First-principles data

Within r2SCAN meta-GGA, tetragonal ZnBeGe2As4 (#82) (uniaxial [110] strain of +1%) (remark: without LO-TO splitting) is found to have a highest phonon wavenumber at q = 0 (without LO–TO splitting) of 502 cm-1. Within PET-OMat-S (machine-learned potential), RbAg3Te2 (P-3m1) (remark: without LO-TO splitting) is found to have a highest phonon wavenumber at q = 0 (without LO–TO splitting) of 214 cm-1.